bixbyite In2O3 in Ia-3, Al on In's site next to interstitial H, charge +1, on the In site with 6 O at 2.18 Å by r2SCAN (remark: such values missed their lab check, which had only other elements) => initial-state In 3d binding-energy shift from the perfect crystal (one atom 2.8 Å from the defect's centre) 0.50 eV, initial-state In 3d binding-energy shift from the perfect crystal (one atom 2.9 Å from the defect's centre) 0.35 eV, initial-state In 3d binding-energy shift from the perfect crystal (one atom 3.1 Å from the defect's centre, the lower in value of 2 sorts there) 0.35 eV, initial-state In 3d binding-energy shift from the perfect crystal (one atom 3.1 Å from the defect's centre, the higher in value of 2 sorts there) 0.59 eV, initial-state In 3d binding-energy shift from the perfect crystal (one atom 3.3 Å from the defect's centre) 0.67 eV, initial-state In 3d binding-energy shift from the perfect crystal (one atom 4.0 Å from the defect's centre) 0.35 eV
InGaZnO4 in P2/m, Al on Ga's site next to interstitial O, Ga and Zn ordered in rows, charge 0, on the O site with 1 Ga at 1.94 Å and 3 In at 2.21 to 2.23 Å by r2SCAN (remark: such values missed their lab check, which had only other elements) => initial-state In 3d binding-energy shift from the perfect crystal (one atom 3.0 Å from the defect's centre) -0.04 eV, initial-state In 3d binding-energy shift from the perfect crystal (mean over 2 atoms 3.5 Å from the defect's centre) -0.08 eV, initial-state Ga 2p binding-energy shift from the perfect crystal (one atom 3.5 Å from the defect's centre) -0.11 eV, initial-state Zn 2p binding-energy shift from the perfect crystal (mean over 2 atoms 3.8 Å from the defect's centre) 0.00 eV